crystal & symmetry & method & result \\
\hline
AgCoS$_2$ & R$\bar{3}$m & r2SCAN meta-GGA & gap slope with pressure -16.7 meV/GPa; theoretical gap slope with log volume 1.63 eV; theoretical least direct gap slope with log volume -0.13 eV; hydrostatic bulk modulus 97.4 GPa \\
Ta$_4$C$_3$ & R3m & r2SCAN meta-GGA & states at Fermi level with spin-orbit coupling 0.18 per eV per atom; cohesive energy with spin-orbit coupling 8.22 eV/atom \\
YCu$_2$Al$_4$ & Pnma & r2SCAN meta-GGA & electrons per atom (filled shells, Y 4d) 2.5; band centre from the Fermi level (filled shells, Y 4d) -2.56 eV; electrons per atom (filled shells, Cu 3d) 9.7; band centre from the Fermi level (filled shells, Cu 3d) -4.04 eV; electrons per atom (filled shells, Al 3p) 2.3; band centre from the Fermi level (filled shells, Al 3p) -3.49 eV \\
Na6PtGe2 & R-3m & r2SCAN meta-GGA & states at Fermi level with spin-orbit coupling 0.20 per eV per atom \\
K$_2$TlUTe$_4$ & P2/m & r2SCAN+rVV10 & largest spin moment within a sphere 2.05 μB \\
NaZrS$_2$ & R$\bar{3}$m & r2SCAN meta-GGA & resistivity times mean free path along worst axis 159 ×10⁻¹⁶ Ω m² \\
Pt$_2$Ag$_5$ & C2/m & r2SCAN meta-GGA & absorption of a small sphere in water (400 to 700 nm) 21 μm²/μm³; absorption of a small sphere in water (700 to 1350 nm) 4.9 μm²/μm³ \\
Ca2Zn5Sn & Cmcm & r2SCAN meta-GGA & interband ε2 (3 eV) 12; interband ε2 (5 eV) 5.2 \\